monoclinic HfO2, Ru_i, charge +1, spin 1/2, about Ci symmetry, nucleus: O with 1 Ru at 2.06 Å and 3 Hf at 2.10 to 2.20 Å, 2.06 Å from the atom with the most spin, mean of 2 alike
functional: DD-PBE0 on HSE06 geometries
a_iso(¹⁷O): -2.26 MHz
¹⁷O anisotropic hfi parameter (A∥ − a)/2: -2.72 MHz
¹⁷O CQ: -3.16 MHz
Voronoi spin population of the atom: 0.012 electrons

zinc-blende GaP in F-43m, P_Ga, charge +2, atom: Ga with 4 P at 2.34 to 2.44 Å, 3.9 Å from the defect
functional: r2SCAN ΔSCF
remark: such values missed their lab check, which had only other elements
EB(Ga 2p) − EB(Ga 2p, perfect crystal): 0.65 eV
initial-state contribution to the Ga 2p core-level shift relative to the perfect crystal: 0.66 eV
final-state term of the Ga 2p CLS (referenced to the defect-free bulk): -0.01 eV

gaseous RuCp(dmpd), name: (cyclopentadienyl)(2,4-dimethylpentadienyl)ruthenium
functional: ωB97X-D3(BJ)
Hirshfeld charge on Ru: 0.34 e
Hirshfeld charge on the Cp ligand: -0.11 e
Hirshfeld charge on the 2,4-dimethylpentadienyl ligand: -0.23 e

hydroxylated monoclinic ZrO2(-111), with 4.5 bridging OH per nm², reaction C4H9O2* + H2O → C4H10O2 + OH* at a full inhibitor layer of butanal (bound by butanal + H* → C4H9O*; 3.0 per nm²), 1.33 nm² cell, gas at 10 Pa
functional: transition-state theory on HSE06-D3(BJ)//r2SCAN+rVV10
remark: r2SCAN+rVV10 missed its lab check on layers' densities and losses; a higher saddle may lie on the way
log10 of the net turnover frequency in s⁻¹ at 150 °C, neglecting competing reactions: -10.9
log10 of the net turnover frequency in s⁻¹ at 250 °C, neglecting competing reactions: -6.5
log10 of the net turnover frequency in s⁻¹ at 350 °C, neglecting competing reactions: -4.4
log10 of the net turnover frequency in s⁻¹ at 450 °C, neglecting competing reactions: -2.8

bare Co(0001), C atom (in C3H9Si; bonded to 3 H and Si; one of 3 alike) of reacted SiHMe3 (split into C3H9Si (on Co) and H (on Co)), coverage 1.19 per nm²
functional: r2SCAN on r2SCAN+rVV10 geometries
remark: other products may be lower
atoms-in-molecules (AIM) charge on C in the ground state: -0.76 e
Bader charge of C with the core hole (hole charge included): -1.41 e
Bader electron gain ΔN of the adsorbate in response to core ionization (overestimates the transferred charge): 0.50
spread of initial-state C 1s binding-energy shifts over like sites (maximum minus minimum): 0.08 eV

amorphous InGaZnO_x (In/Ga/Zn molar ratio 3/1/2), Zn atom (bonded to 4 O; 3.67 Å from the defect) at interstitial H (charge -1; as H on metal; nearest metals In at 1.8 Å, In at 2.0 Å, In at 2.8 Å, In at 3.0 Å and In at 3.4 Å)
functional: r2SCAN meta-GGA
remark: not checked against measurements; a learned potential made the glass; usually not the lowest form at this charge; includes a lasting rearrangement of the glass; without the cell's charged background, about 0.2 eV higher per unit of positive charge; with the core hole its sign may differ
ΔEB(Zn 1s, initial state) with respect to the pristine-film Zn average: 0.04 eV
Zn 1s binding energy shift in the initial-state approximation, relative to the same atom without the defect: -0.07 eV

the reaction AlHCl* → AlH* + Cl* on Mo(110)
functional: harmonic transition-state theory on rev-vdW-DF2
remark: this method missed its lab check on barriers; further bonds break past the saddle
log10 of the forward rate coefficient in s⁻¹ at 200 °C: 8.5
log10 of the forward rate coefficient in s⁻¹ at 300 °C: 9.1
log10 of the forward rate coefficient in s⁻¹ at 400 °C: 9.5
lg(k_rev/s⁻¹) at 300 °C, site-normalised, unit coverages: 8.0

4H-SiC in P63mc, Co_C, 4H polytype, quasi-cubic (k) C site, charge +1, Co relaxed off the site, like an interstitial beside a vacancy
functional: DFT (PBEsol)
remark: from a small supercell, whose images affect the defect strongly; rough, as a distortion around the defect is nearly unstable
on-site force constant of Co along the softest direction: 9.4 eV/Å²
Co self-force constant in the principal direction of intermediate stiffness: 21.6 eV/Å²
largest eigenvalue of the on-site force-constant matrix of Co: 22.0 eV/Å²

the aqueous cleavage of the Si-Si bond of SiH(OSiH3)(SiH3)-SiH3 (a cluster model of silicon's native oxide) by F⁻, 3 further explicit waters, etchant at 1 mol/L, associative path
functional: DLPNO-CCSD(T)/CBS//B3LYP-D4 plus ωB97M-V/SMD solvation
remark: this method missed its lab check; B3LYP-D4 and ωB97M-V disagree, so the saddle may be misplaced
ΔG‡(25 °C, largest rise from reactants or any earlier minimum): 80.2 kJ mol⁻¹
lg(k/s⁻¹) per bond from Eyring theory at 25 °C and c(etchant) = 1 mol/L: -1.3

sinoite (Si2ON2), Fe_i, with the pure elements as reservoirs
functional: HSE06 hybrid DFT
remark: a lower state may be missing; a hybrid suits this metal reservoir poorly; not checked against measurements
defect formation energy ΔHD,q (q = -3, EF = EV): 20.95 eV

N on O's site in amorphous Ga-Zn oxide (Ga:Zn = 2:1), at an O site originally bonded to Ga at 1.84 Å, Ga at 1.88 Å, Zn at 1.96 Å, Fermi level at the conduction band minimum, against ½N2 and ½O2
functional: r2SCAN meta-GGA
remark: a learned potential made the glass; not checked against measurements, and a related check on crystals missed; one site in one model
formation energy in charge state +1: 6.17 eV
formation energy in charge state -1: 3.36 eV

sphalerite-structure AlN:Yb (33.3 at.% of cations), stress-free, one quasi-random Al32Yb16N48 cell
functional: HSE06 on r2SCAN+rVV10 geometries
remark: not checked against measurements
E − Ewz: 104.2 meV per formula unit

methyl-functionalized amorphous SiO2 (model of SiOCH) with 2.8 Si-CH3/nm² and 1.4 OH/nm², reaction O-H* + HBpin → O-B(pin)* + H2 (HBpin = pinacolborane), 1.45 nm² cell
functional: r2SCAN+rVV10
remark: one patch of a glass that a learned potential made; the slab may have a lower form
newly formed B-O bond length in the product: 1.36 Å

GaN (wurtzite), Ca content 4.17% and Ti content 4.17% of cation sites, stress-free, one quasi-random Ga44Ca2Ti2N48 cell
functional: HSE06 on r2SCAN+rVV10 geometries
remark: this method missed its lab check
calculated bandgap energy (counting any defect levels): 3.26 eV

ZrF4(100) in the β phase, reaction ZrBr2* + F* + HBr(g) → ZrBr3* + HF(g) at a top Zr atom (originally bonded to 6 F), 1.54 nm² cell
functional: HSE06-D3(BJ)//r2SCAN+rVV10
remark: not checked against measurements; a state may be metastable
reaction energy of the ligand uptake step: 0.48 eV

Zr in P63/mmc, vacancy-mediated migration of Ta, on Zr's site, paired with a vacancy of Zr
functional: r2SCAN meta-GGA
magnetic moment of Ta in the lowest-energy state: 0.0 μB
relaxation volume in the lowest-energy state: -16.2 Å3
closest Ta-Zr contact in the lowest-energy structure: 3.10 Å

aqueous cleavage of the Si-C bond of Si(CH2SiH3)(OH)2-CH2SiH3 (a cluster model of SiC or SiCO) by water (helped by H2PO4⁻), 3 further explicit waters, etchant at 1 mol/L, dissociative path
functional: ωB97M-V/SMD//B3LYP-D4
remark: this method missed its lab check; no saddle was found, so a constrained structure stands in for it
electronic energy of the second transition state relative to the separated reactants (Si-O forms and 3 H transfers): 68.8 kJ/mol

Al(CH3)3Br* → Al(CH3)3* + Br* on Al/Sc-terminated Al3Sc(111)
functional: rev-vdW-DF2
Al-Br bond length in the transition state (breaking bond): 3.43 Å
ν_imag of the transition state (magnitude, slab frozen): 37 cm-1
net atomic Bader charges summed over the adsorbate in the transition state: -0.84 e
ZPE(TS) − ZPE(reactant state): -0.01 eV

dissociation of adsorbed SiCl3N(CH3)2 into adsorbed SiCl2N(CH3)2 and adsorbed Cl on the Si-terminated (021) surface of C49-TiSi2 (indexed with a < c < b)
functional: r2SCAN+rVV10//rev-vdW-DF2
remark: not checked against measurements
reaction energy relative to isolated adsorbed species, without coadsorbate interactions: -1.03 eV

pristine anatase TiO2(101), ordered monolayer of the amine C10H6F17N (R-NH2 → RNH2*, R = 1H,1H,2H,2H-perfluorodecyl), 2.07 molecules per nm², 2 per cell
functional: rev-vdW-DF2
remark: not checked against measurements
grafting energy per molecule from the vapour onto the ungrafted surface (favourable when negative): -1.96 eV
area-normalized reaction energy with respect to the uncoated substrate and the vapor (negative values favorable): -4.1 eV/nm²

a-In-Zn-O (cation ratio In:Zn = 5:1), O atom (neighbours In at 2.05 Å (which has 4 O), In at 2.06 Å (6 O), In at 2.07 Å (6 O); 2.53 Å from the defect) at interstitial H (charge -1; as H on metal; nearest metals Zn at 1.6 Å, In at 1.9 Å, In at 2.9 Å, Zn at 3.1 Å and In at 3.5 Å)
functional: r2SCAN meta-GGA
remark: not checked against measurements; a learned potential made the glass; usually not the lowest form at this charge; without the cell's charged background, about 0.2 eV higher per unit of positive charge; with the core hole its sign may differ
ΔEB(O 1s, initial state) with respect to the pristine-film O average: -0.59 eV
O 1s binding energy shift in the initial-state approximation, relative to the same atom without the defect: -0.72 eV

AlCl2⁻ + SiH3O channel of dissociative attachment to AlCl2(OSiH3) in the gas phase
functional: PBE0-D3(BJ)//ωB97X-D3(BJ)
remark: not checked against measurements
0 K thermochemical threshold energy: 3.19 eV

polar orthorhombic (Pca21) HfO2 with N on 3.12% of the anion sites and F on 3.12% of the anion sites, stress-free, Hf32O60N2F2 cell, single domain, axis 1 the long one and 3 along the polarization as counted from fluorite
functional: HSE06 hybrid DFT
remark: not checked against measurements
e33: -1.03 C m⁻²
e31: -1.78 C m⁻²
e32: -1.33 C m⁻²
e15: -0.31 C m⁻²
e24: 0.49 C m⁻²

the reaction RhCp(CO)2* + O* → RhCp(CO)* + CO2* on Rh(111) precovered with 5.1 O per nm², 1.57 nm² cell
functional: optB88-vdW//rev-vdW-DF2
remark: the same calculation in rev-vdW-DF2 missed its lab check on clean surfaces' barriers; the barrier may be too high, as the path starts above the reactants' lowest state
ETS − EIS, with the reactants adsorbed separately as the initial state: 1.38 eV

polar orthorhombic (Pca21) Hf0.5Zr0.5O2 with Mg on 3.12% of the cation sites and compensating vacancies on 1.56% of the O sites, (111) film at -3% biaxial strain, one quasi-random Zr16Hf15MgO63 cell, single domain, axis 1 the long one and 3 along the polarization as counted from fluorite
functional: r2SCAN+rVV10
remark: not checked against measurements
elastic stiffness coefficient c44 (Voigt notation): 89 GPa
elastic stiffness coefficient c55 (Voigt notation): 94 GPa
elastic stiffness coefficient c66 (Voigt notation): 129 GPa

amorphous In-Ga-Zn oxide (In:Ga:Zn = 2:1:1), O atom (bonded to 2 In and 2 Zn; 3.91 Å from the defect) at interstitial H (charge -1; as H on metal; nearest metals Zn at 1.6 Å, Ga at 1.8 Å, In at 3.0 Å, In at 3.2 Å and Zn at 3.3 Å)
functional: r2SCAN meta-GGA
remark: such values missed their lab check; a learned potential made the glass; usually not the lowest form at this charge
¹⁷O C_Q: 1.89 MHz
η (EFG): 0.26

gaseous Sr(C5Me5), name: (pentamethylcyclopentadienyl)strontium
functional: binary-encounter-Bethe (BEB) theory on Hartree-Fock orbitals with an ωB97M-V threshold
remark: not checked against measurements
total electron-impact ionization cross section at the peak: 29.4 Å²
E(σ_max) for electron-impact ionization: 64 eV

the reaction SiH* → H* + Si* on Si-terminated TaSi2(10-12)
functional: r2SCAN+rVV10//rev-vdW-DF2
remark: the same calculation in rev-vdW-DF2 missed its lab check
activation energy from the adsorbed reactant: 0.60 eV

clean (110) surface of NiAl, N atom (bonded to 2 H and C, and to Al of the surface) of intact adsorbed MeNH2, coverage 1.08 per nm²
functional: RPBE ΔSCF on r2SCAN+rVV10 geometries
remark: not checked against measurements
core-level N 1s binding-energy shift (relative to N bonded to 2 H and C in gaseous MeNH2, after adding the adsorbate-free surface's work function): -0.14 eV

additional cobalt atom in the amorphous HfO2 matrix, charge 0, mean over cells' lowest sites
functional: r2SCAN meta-GGA
remark: this method missed its lab check; a learned potential made the glass
dNN of Co: 1.96 Å

hydroxylated MgO(111), with 13.1 bridging OH per nm², band of the antisymmetric Mo-O stretch of O bonded to Mo (one mode per cell) at the reacting site after the step O-H* + MoO2Cl2 → O-MoO2Cl* + HCl, 0.9 nm² cell
functional: rev-vdW-DF2
remark: not checked against measurements; the product may have lower forms
IR intensity per cell with the field normal to the surface: 0.0 km/mol

gaseous Rh(O)H2⁻, singlet, anion of: dihydridooxorhodium
functional: ωB97X-D3(BJ)
Hirshfeld charge on Rh: -0.10 e
Hirshfeld charge on O: -0.55 e
q_Hirshfeld per H atom: -0.17 e